DFT results

Task: estimate the r²SCAN+rVV10 result for the band of the Hf-O stretch of OH bonded to Hf (mixed with the bend of OH bonded to Hf; the 2nd highest in wavenumber of 3 such; one mode per cell) at the reacting site before the step Hf-O-H* + AlMe3 → Hf-O-AlMe2* + CH4 (earlier: HfCl4 binds at O-H and loses Cl as HCl, then H2O replaces the grafted group's Cl with OH, releasing HCl (three times)) on α-cristobalite SiO2(101) slab bearing 4.9 single silanols (≡Si-OH) per square nanometer of surface (A_cell = 1.6 nm²) (remark: not checked against measurements; less sure, as it couples to atoms that were held).
Answer: infrared intensity (per cell, field normal to the surface) 1.0 km/mol